Computed values

HfPt2Au in Pmmn
functional: r²SCAN
absorptive part ε2 of the interband dielectric function averaged from 800 to 2500 nm: 20

Sc4Bi2AsSe in P2/m
functional: r²SCAN
absorptive part ε2 of the interband dielectric function averaged from 800 to 2500 nm: 11

IrPd2Sb6 in No. 162
functional: r²SCAN
absorptive part ε2 of the interband dielectric function averaged from 800 to 2500 nm: 30

YAu7Zn5 in No. 44
functional: r²SCAN
absorptive part ε2 of the interband dielectric function averaged from 800 to 2500 nm: 64

V2Ir2Pd in No. 127
functional: r²SCAN
absorptive part ε2 of the interband dielectric function averaged from 800 to 2500 nm: 47

Mg2IrZn3 in No. 166
functional: r²SCAN
absorptive part ε2 of the interband dielectric function averaged from 800 to 2500 nm: 27

La2Ni4Sb3P in P-4m2
functional: r²SCAN
absorptive part ε2 of the interband dielectric function averaged from 800 to 2500 nm: 31

Y8MgS4 in I4/m
functional: r²SCAN+rVV10
absorptive part ε2 of the interband dielectric function averaged from 800 to 2500 nm: 27

ThCr2Si2-type SrCo2Si2
functional: r²SCAN
absorptive part ε2 of the interband dielectric function averaged from 800 to 2500 nm: 21

ordered LaMg1.5Zn0.5 in No. 166
functional: r²SCAN
absorptive part ε2 of the interband dielectric function averaged from 800 to 2500 nm: 52

Zr5Bi3P in No. 193
functional: r²SCAN
absorptive part ε2 of the interband dielectric function averaged from 800 to 2500 nm: 39

Mg6Ir3Zn in No. 12
functional: r²SCAN
absorptive part ε2 of the interband dielectric function averaged from 800 to 2500 nm: 30

Y4SnAsTe2 in No. 10
functional: r²SCAN+rVV10
absorptive part ε2 of the interband dielectric function averaged from 800 to 2500 nm: 4.2

CoIr3 in No. 166
functional: r²SCAN
absorptive part ε2 of the interband dielectric function averaged from 800 to 2500 nm: 82

SrIrAl4Si2 in P4/mmm
functional: r²SCAN
absorptive part ε2 of the interband dielectric function averaged from 800 to 2500 nm: 25

Y3RhAg2In3 in No. 189
functional: r²SCAN
absorptive part ε2 of the interband dielectric function averaged from 800 to 2500 nm: 29